{"formula": "ZnSeBr", "sg": "P2/m", "xc": "r2SCAN+rVV10", "nearest-neighbour spacing d(Se–Se) [angstrom]": 2.40, "NN Zn–Br separation [angstrom]": 2.44}
{"formula": "BaZnSi2", "sg": "Pnma", "xc": "r²SCAN", "nearest-neighbour spacing d(Si–Si) [angstrom]": 2.36, "NN Zn–Si separation [angstrom]": 2.54, "NN Ba–Si separation [angstrom]": 3.29}
{"formula": "Tl4Nb2O7", "sg": "P-3m1", "xc": "r2SCAN+rVV10", "NN Nb–O separation [angstrom]": 1.83, "NN Tl–O separation [angstrom]": 2.46}
{"formula": "Ca2Zn5Si3", "sg": "P4mm", "xc": "r²SCAN", "nearest-neighbour spacing d(Si–Si) [angstrom]": 2.35, "NN Zn–Si separation [angstrom]": 2.40, "NN Ca–Si separation [angstrom]": 3.13}
{"formula": "MnV3Se8", "sg": "P63mc", "xc": "r²SCAN", "NN V–Se separation [angstrom]": 2.44, "NN Mn–Se separation [angstrom]": 2.50}
{"formula": "CaLa3Y3Se8", "sg": "R-3m", "xc": "r2SCAN+rVV10", "NN Y–Se separation [angstrom]": 2.87, "NN Ca–Se separation [angstrom]": 2.94, "NN La–Se separation [angstrom]": 3.02}
{"formula": "LiAcO(TeO3)", "sg": "P21/m", "xc": "r²SCAN", "NN Li–O separation [angstrom]": 1.88, "NN Te–O separation [angstrom]": 1.89, "NN Ac–O separation [angstrom]": 2.44}
{"formula": "Pr2(I2O6)(IO3)4", "sg": "P21/c", "xc": "r²SCAN", "NN I–O separation [angstrom]": 1.81, "NN Pr–O separation [angstrom]": 2.43}
{"formula": "La11Ru3C18", "sg": "R-3", "xc": "r²SCAN", "nearest-neighbour spacing d(C–C) [angstrom]": 1.32, "NN Ru–C separation [angstrom]": 1.90, "NN La–C separation [angstrom]": 2.64}
{"formula": "Cs2TcOBr5", "sg": "I4mm", "xc": "r2SCAN+rVV10", "NN Tc–O separation [angstrom]": 1.65, "NN Tc–Br separation [angstrom]": 2.54, "NN Cs–Br separation [angstrom]": 3.70}
{"formula": "Zr3AuO", "sg": "Cmcm", "xc": "r²SCAN", "NN Zr–O separation [angstrom]": 2.28, "NN Zr–Au separation [angstrom]": 2.85}
{"formula": "C18H38N4O8", "sg": "P-1", "xc": "r2SCAN+rVV10", "NN H–O separation [angstrom]": 0.98, "NN H–N separation [angstrom]": 1.02, "NN C–H separation [angstrom]": 1.09, "NN C–O separation [angstrom]": 1.24}
{"formula": "Co9Si4B2", "sg": "I-42m", "xc": "r²SCAN", "nearest-neighbour spacing d(B–B) [angstrom]": 2.08, "NN Co–B separation [angstrom]": 2.12, "NN Co–Si separation [angstrom]": 2.22}
{"formula": "Ba4SnTeI2", "sg": "P2/m", "xc": "r2SCAN+rVV10", "NN Ba–Sn separation [angstrom]": 3.36, "NN Ba–Te separation [angstrom]": 3.48, "NN Ba–I separation [angstrom]": 3.64}
{"formula": "RbAgPaTe3", "sg": "P21/m", "xc": "r2SCAN+rVV10", "NN Ag–Te separation [angstrom]": 2.85, "NN Pa–Te separation [angstrom]": 3.01, "NN Rb–Te separation [angstrom]": 3.64}
{"formula": "Lu2O2Se", "sg": "P63/mmc", "xc": "r²SCAN", "NN Lu–O separation [angstrom]": 2.23, "NN Lu–Se separation [angstrom]": 2.91}